Calculated properties

[BLYP] SrIrO6I in P312, trigonal: single-crystal elastic constant C33 = 79.14 GPa, single-crystal elastic constant C44 = 33.22 GPa, νH = 0.285, longitudinal acoustic velocity (polycrystalline average) = 4.604 km s⁻¹, polycrystalline transverse sound velocity = 2.524 km s⁻¹, θD^el = 332.0 K
[DFT-PBEsol] Cs2CaZn2Se3S in Cm, monoclinic (remark: doubtful): hole effective mass (harmonic mean over directions) = 0.609 mₑ